According to GGA-PBEsol, ScIr2Ga4 (space group R-3m) (remark: without LO-TO splitting) has a highest-frequency Γ mode without LO–TO splitting of 279 cm^-1. According to vdW-DF-cx, K2VBr6 (space group Fm-3m) (spins alternating (001) planes) has a computed bandgap of 0.00 eV. According to LDA, tetragonal F5SrY (space group No. 123) has a computed bandgap of 6.27 eV. According to r²SCAN+rVV10, ScBi2Se4 (space group R-3m) has a density of electronic states g(E) within roughly 0.2 eV on either side of the Fermi level of 0.411 states/eV per atom, a stiffness matrix element C11 of 81.11 GPa, a stiffness matrix element C12 of 29.78 GPa, a stiffness matrix element C13 of 27.57 GPa, a stiffness matrix element C33 of 77.56 GPa and a stiffness matrix element C44 of 1.60 GPa. At the HSE06 level, tetragonal CoGa5Hf (space group No. 123) shows an average volume per atom of 15.8 Å³ per atom. At the HSE03 level, hexagonal CuPdSr4Zn2 (space group No. 187) (on the lattice of Ba4PdCuZn2) shows a computed bandgap of 0.00 eV. According to rSCAN, Fe3N2 (space group I4/mmm) (spins ferromagnetic) has a density of electronic states g(E) within roughly 0.4 eV on either side of the Fermi level of 0.581 states/eV per atom, a spin polarization ratio near the Fermi energy of -30.49 % and a largest single-site spin moment (m_max) of 3.014 μB. According to PBEsol+DMFT, monoclinic Br4C6O6Ru2 (space group No. 12) has a computed bandgap of 2.73 eV.